DFT results

LAK ΔSCF on r2SCAN geometries predicts that an O atom (neighbours Ga at 1.81 Å (which has 5 O), Zn at 2.00 Å (5 O), In at 2.06 Å (6 O), Zn at 2.45 Å (5 O); 2.5 Å from the defect) at interstitial H (charge -1; as H on metal; nearest metals Zn at 1.7 Å, Ga at 1.8 Å, Zn at 2.2 Å, Ga at 2.9 Å and Ga at 3.1 Å) in low-density a-InGaZnO$_{4}$ (ρ = 5.53 g/cm³) (remark: not checked against measurements; a learned potential made the glass; usually not the lowest form at this charge; without the cell's charged background, about 0.2 eV higher per unit of positive charge) has an O 1s core-level binding energy shift relative to the O average in the defect-free film of -0.57 eV.